Relaxed structures from a DFT study of Mo on In's site in In2O3 (Ia-3); on the In site with 6 O at a mean 2.19 Å

They can include metastable forms, forms that only their symmetry keeps from distorting, and reference structures, such as a clean host or a free molecule. Many lattices were held, and may come from another functional. Learned potentials proposed many of the starting structures, and made any amorphous part.

A supercell with the defect (63 In, 1 Mo and 96 O atoms, charge +1, net moment 2 μB), relaxed in HSE06:
160
Lattice="0 -10.157 -10.157 0 -10.157 10.157 -10.157 0 10.157" pbc="T T T"
In -2.195 -10.157 -7.618
In 0.001 -7.617 -7.279
O -0.969 -11.581 -6.421
O -1.423 -8.814 -6.051
In -2.538 -12.349 -5.079
In -0.003 -10.159 -5.083
O -1.38 -13.888 -4.108
O -3.663 -8.807 -4.101
O -4.114 -11.57 -3.738
O -1.35 -11.125 -3.659
O -0.982 -6.501 -3.738
In -0.008 -12.684 -2.877
In -2.186 -15.235 -2.54
In -2.886 -10.155 -2.538
In -2.198 -5.079 -2.539
In -0.008 -17.787 -2.201
In -5.08 -12.695 -2.197
In 0 -7.618 -2.197
O -3.725 -14.264 -1.422
O -6.423 -11.115 -1.428
O -1.345 -9.184 -1.422
O -0.959 -13.819 -1.345
O -4.114 -8.725 -1.331
O -0.981 -3.656 -1.342
O -1.38 -16.583 -0.971
O -3.659 -11.499 -0.973
O -1.425 -6.418 -0.972
In -2.539 -13.038 0
In -7.62 -12.349 -0.001
In -5.074 -10.162 0.006
In -0.002 -10.152 0.001
In -2.532 -7.964 0.004
In -5.065 -5.096 -0.003
In -0.003 -5.08 0.005
In -2.54 -2.881 0.003
In -0.002 0.001 0.002
O -3.649 -16.58 0.97
O -1.421 -11.5 0.968
O -6.495 -8.81 0.968
O -3.655 -6.426 0.97
O -1.423 -1.342 0.973
O -0.969 -18.89 1.342
O -4.105 -13.816 1.344
O -6.051 -11.577 1.343
O -0.969 -8.735 1.344
O -4.124 -3.662 1.331
O -1.337 -14.262 1.42
O -8.814 -11.126 1.42
O -3.733 -9.188 1.422
O -6.416 -6.045 1.41
O -1.348 -4.106 1.425
In -5.071 -7.623 2.2
In 0 -2.54 2.2
In -2.883 -15.234 2.537
In -7.274 -10.157 2.539
In -2.193 -10.157 2.539
In -2.883 -5.079 2.541
In -5.072 -12.691 2.879
In -5.079 -2.539 2.885
O -4.124 -16.652 3.747
O -1.348 -16.208 3.653
O -6.416 -14.269 3.669
O -0.969 -11.579 3.734
O -3.733 -11.126 3.655
O -8.814 -9.188 3.658
O -6.052 -8.737 3.735
O -4.105 -6.498 3.734
O -1.337 -6.053 3.658
O -6.418 -4.105 3.659
O -3.739 -0.968 3.655
O -9.18 -13.822 3.76
O -3.655 -13.888 4.109
O -6.496 -11.504 4.11
O -1.421 -8.814 4.111
O -8.738 -6.424 4.096
O -3.65 -3.734 4.109
In -5.079 -20.302 5.076
In -2.54 -17.433 5.075
In -5.064 -15.217 5.08
In -0.002 -15.235 5.075
In -7.608 -13.041 5.072
In -2.532 -12.35 5.073
In -5.076 -10.154 5.074
In -0.002 -10.165 5.076
In -7.619 -7.964 5.079
In -2.539 -7.276 5.077
In -5.075 -5.079 5.083
In -7.616 -2.881 5.079
O -6.498 -6.427 6.048
O -1.425 -13.896 6.051
O -8.745 -11.532 6.054
O -3.658 -8.816 6.052
O -6.602 -16.459 6.186
O -4.113 -11.589 6.409
O -9.187 -8.747 6.421
O -0.959 -6.495 6.423
O -6.048 -3.659 6.422
O -6.426 -19.285 6.5
O -3.76 -16.208 6.501
O -6.082 -13.87 6.461
O -1.346 -11.129 6.5
O -6.423 -9.198 6.506
O -3.724 -6.05 6.5
O -8.816 -4.108 6.497
O -8.738 -14.316 6.562
In -5.067 -17.77 7.298
In 0 -12.696 7.275
In -5.079 -7.619 7.275
Mo -7.297 -15.236 7.618
In -7.962 -10.164 7.616
In -2.886 -10.16 7.616
In -7.275 -5.079 7.618
In -5.067 -12.701 7.937
O -8.737 -16.155 8.672
O -3.76 -14.262 8.734
O -6.426 -11.186 8.735
O -1.35 -9.188 8.737
O -8.816 -6.049 8.739
O -6.082 -16.602 8.775
O -9.191 -11.574 8.812
O -4.114 -8.744 8.816
O -6.049 -6.498 8.813
O -9.187 -1.41 8.814
O -6.602 -14.011 9.05
O -8.745 -18.939 9.181
O -3.664 -11.508 9.179
O -8.73 -8.818 9.183
O -6.498 -3.73 9.187
In -7.635 -12.356 10.144
In -7.608 -17.43 10.164
In -10.153 -15.224 10.161
In -5.079 -10.171 10.16
In -2.538 -7.964 10.157
In -7.616 -7.275 10.157
In -5.076 -5.078 10.154
O -8.717 -13.893 11.114
O -6.499 -8.825 11.131
O -8.738 -3.733 11.139
O -9.181 -16.648 11.475
O -6.061 -11.606 11.482
O -9.183 -6.498 11.508
O -8.817 -11.128 11.575
O -3.739 -9.189 11.579
O -6.418 -6.052 11.576
In -10.156 -12.692 12.351
In -5.079 -7.618 12.35
In -7.955 -15.233 12.697
In -7.28 -10.157 12.696
In -7.955 -5.08 12.694
In -10.155 -7.622 13.041
O -8.816 -9.186 13.817
O -9.183 -13.816 13.884
O -6.062 -8.708 13.91
O -6.5 -11.488 14.261
O -8.717 -6.421 14.278
In -7.636 -7.958 15.248
In -10.154 -5.088 15.232
O -8.73 -11.496 16.208
O -9.191 -8.74 16.581
In -7.962 -10.15 17.775
